Sr3GeO [Pnma], (120) surface by r2SCAN → surface formation energy 0.79 J/m2
Zr2TlN(10-10) [P6_3/mmc] by r2SCAN → surface formation energy 1.38 J/m2
Mg2Ge3O8(0001) [P6_3mc] by r2SCAN+U (remark: may be polar) → surface formation energy 1.20 J/m2
Ba8Bi4O3(11-1) [C2] by r2SCAN+rVV10 (remark: may be polar) → surface formation energy 0.50 J/m2
Zr9Mo4B(0001) [P6_3/mmc] by r2SCAN → surface formation energy 2.28 J/m2
Cu3Ag [P4/nmm], (001) surface by r2SCAN → surface formation energy 0.97 J/m2
C15 ZrCo2 [Fd-3m], (331) surface by r2SCAN → surface formation energy 2.33 J/m2
Cd2CP2O6Cl2·5H2O(001) [P-1] by r2SCAN+rVV10 → surface formation energy 0.21 J/m2
SbAs3Te6 [Cm], (40-1) surface by r2SCAN+rVV10 → surface formation energy 0.28 J/m2
BaPt2SnBi(100) [P2_1/m] by r2SCAN → surface formation energy 0.67 J/m2
MnCu4In(11-22) [P6_3mc] by r2SCAN → surface formation energy 1.51 J/m2
Fe5Pd7(112) [P4/mmm] by r2SCAN → surface formation energy 1.83 J/m2